Simulation summary

formula  system  theory  remark  Bader charge on the attacked Si atom [e]  Bader charge q(O) of the leaving atom [e]  Bader charge of the sulfur from the molecule [e]  partial charge (Bader) on the transferred H [e]
SiOCN glass (H atomic fraction 11%, model stoichiometry Si40O40N18C10H14)  reaction Si-O + H2S → Si-SH + H-O of one molecule with one Si-O bond, pre-reactive complex, one typical scissile bond (1.62 Å), attack at Si bearing 3 O and 1 N, leaving-group O attached to 2 Si, angle at O of 120°  r²SCAN+rVV10  the glass is a bond-switching model  3.21  -1.64  0.04  0.00